Simulation summary

luzonite Ga3AlAs4 (P-43m), interstitial Au, an ordered alloy
functional: DFT (r2SCAN)
Bader charge of the Au atom (defect charge +1): -0.50 e
Bader charge of the Au atom (defect charge -1): -0.37 e